Y₄IrSi₃ in Pmm2 / r²SCAN (remark: the magnetic order is undecided) / magnetic moment: 0.05 μ_B/atom
Ti₂V₄O₉ in P3̄c1, (0001) surface plane / r2SCAN+U (remark: with the H2O split) / adsorption energy E_ads of H₂O on a surface metal or metalloid cation: -0.92 eV / ΔΔE_ads(H₂O − NH₃) at a metal/metalloid ion site: 0.06 eV
KHS2O7 in P21/c, neutral K vacancy / r²SCAN / total magnetic moment difference (cell with one vacancy minus perfect cell): 1 Bohr magnetons
Bi₇MnSb₂₄Se₄₈ in Cm / r2SCAN+rVV10 (remark: the magnetic order is undecided) / magnetic moment: 0.06 μ_B/atom
Mn₂Fe₇ in P3̄m1, Brᵢ center / r²SCAN / partial atomic volume of a single added Br atom: 23.8 Å³ / change in total magnetization of the cell upon insertion of one Br atom: 1.43 Bohr magnetons
Mo2N in I41/amd, (001) surface, slab: large / RPBE / ΔE_H (RPBE): -0.27 eV / OH adsorption energy (RPBE): -0.67 eV / ΔE_H* − ΔE_OH* from RPBE: 0.40 eV
La2SnTe in R-3m / r2SCAN+rVV10 / magnetic moment: 0.00 μ_B/atom
Ni₄FeS₄ in I4̄2m / r²SCAN / average volume per atom: 15.0 Å^3/atom
Ti₃SnN in Pm3̄m / r²SCAN / average volume per atom: 14.9 Å^3/atom
SnS₂ (tin(IV) sulfide) in Fd3̄m / HSE06 / calculated Eg^dir: 2.16 eV / bandgap calculated with spin–orbit coupling (SOC): 2.01 eV [experiment: SnS2 (CdI2 type, P-3m1): smallest direct gap 2.88 eV (single crystal, forbidden direct transitions, optical absorption), band gap 2.22 eV (single crystal, 300 K, indirect, allowed transitions, optical absorption)]
Sc₁₂Ni₆In in Im3̄ / r²SCAN / heat of formation: -0.38 eV/atom
hcp magnesium metal in P6₃/mmc, (101̄1) surface plane / r2SCAN+rVV10 / WF: 3.86 eV [experiment: Mg (P63/mmc): work function 3.7 eV (in vacuum)]